Computed values

HSE06@PBE predicts that a sheet of SnSSe (P63mc, #186) (1 layer) (remark: doubtful) has an electron affinity (EA) of 5.2 eV.
HSE06@PBE gives a sheet of H2CdO2 (P-3m1, #164) (2 layers) an electron affinity (EA) of 2.1 eV.
PBEsol predicts that SnCaSr(010) surface (Pnma, #62) (10.3 Å film) has an electron affinity (EA) of 2.8 eV.
PBEsol gives zinc tungstate(010) surface (P2/c, #13) (5.8 Å film) an electron affinity (EA) of 4.1 eV.
PBEsol gives the (11-20) surface of In2PSb (R3m) (6.6 Å film) an electron affinity (EA) of 4.6 eV.
Experimentally, SrTiO3 (Pm-3m) has an electron affinity of 3.9 eV. PBE+U gives tetragonal STO(100) surface (8.3 Å film) an electron affinity (EA) of 3.0 eV.
r2SCAN gives magnesium phosphide(111) surface (Pn-3m, #224) (10.4 Å film) an electron affinity (EA) of 2.5 eV.
HSE06@PBE gives SnGeSi4(11-20) surface (P3m1, #156) (8.1 Å film, hydrogen-capped) an electron affinity (EA) of 3.2 eV.
PBE+D3(BJ) predicts that a sheet of ordered SnS1.5Se0.5 (Pm, #6) (3 layers) (remark: doubtful) has an electron affinity (EA) of 5.1 eV.
HSE06+D3(BJ) predicts that rutile magnesium fluoride(001) surface (P42/mnm, #136) (10.7 Å film) has an electron affinity (EA) of 1.5 eV.
HSE06@PBE gives the (10-10) surface of wurtzite MgTe (P63mc) (15.8 Å film) an electron affinity (EA) of 3.1 eV.
PBE predicts that a sheet of ordered InSe0.5S0.5 (remark: doubtful) has an electron affinity (EA) of 4.7 eV.
LDA predicts that the (100) surface of In2GaAs3 (I-4m2) (4.2 Å film) has an electron affinity (EA) of 4.0 eV.
r2SCAN gives a sheet of BiSbTe3 an electron affinity (EA) of 4.4 eV.
Measurements on CdTe (cubic, F-43m) find an electron affinity of 4.4 eV. HSE06@PBE predicts that the (110) surface of zinc-blende CdTe (F-43m) (6.9 Å film) has an electron affinity (EA) of 3.4 eV.
r2SCAN gives Si4C3Ge(010) surface (Cm, #8) (8.1 Å film) an electron affinity (EA) of 4.2 eV.
r2SCAN predicts that GaInO3(0001) surface (R-3, #148) (14.3 Å film) has an electron affinity (EA) of 3.9 eV.
r2SCAN predicts that a sheet of boron arsenide (P-6m2, #187) (2 layers) (remark: doubtful) has an electron affinity (EA) of 4.4 eV.
When the (10-10) surface of ZnO (P63mc) is measured, the electron affinity is 4.6 eV (single crystal, (10-10) face, sputtered and annealed, extrapolated to time zero after annealing, ARUPS). PBE+D3(BJ) predicts that zinc(II) oxide(10-10) surface (8.4 Å film) has an electron affinity (EA) of 4.8 eV.
HSE06@PBE predicts that Zn2CdS2Se(100) surface (I-4m2, #119) (7.9 Å film) has an electron affinity (EA) of 3.7 eV.
PBE predicts that Al3ScO6(10-10) surface (P-3m1, #164) (10.9 Å film) has an electron affinity (EA) of 3.1 eV.
PBE gives a sheet of HfSSe (P3m1, #156) (3 layers) (remark: doubtful) an electron affinity (EA) of 5.4 eV.
PBEsol gives the (001) surface of HfZrO4 (P21/c) (8.0 Å film) an electron affinity (EA) of 3.0 eV.
HSE06 gives a sheet of Bi6Te6SeS2 an electron affinity (EA) of 4.4 eV.
In experiments on ZrO2 (phase not stated), the electron affinity is 2.5 eV. HSE06 gives zirconium dioxide(100) surface (P42/nmc, #137) (9.1 Å film) an electron affinity (EA) of 1.7 eV.
PBE+D4 gives orthorhombic AgCsCl2(001) surface (5.8 Å film) an electron affinity (EA) of 2.6 eV.
PBEsol+D3(BJ) gives ordered Mg0.75Zn0.25O(010) surface (C2/m, #12) (4.5 Å film) an electron affinity (EA) of 3.3 eV.
PBE0@PBE predicts that Ga3PAsSb(010) surface (Cm, #8) (4.1 Å film) has an electron affinity (EA) of 3.1 eV.
PBE gives Si2CN4(100) surface (Aea2, #41) (11.1 Å film) an electron affinity (EA) of 2.8 eV.
LDA gives a sheet of SnHf2S6 (C2/m, #12) (2 layers) an electron affinity (EA) of 5.8 eV.
In the lab, InN (P63mc) shows an electron affinity of 5.7 eV. HSE06 gives indium(III) nitride(11-20) surface (8.8 Å film) an electron affinity (EA) of 4.7 eV.
PBEsol gives Sn2SiGe3(11-20) surface (P3m1, #156) (8.4 Å film, hydrogen-capped) an electron affinity (EA) of 3.6 eV.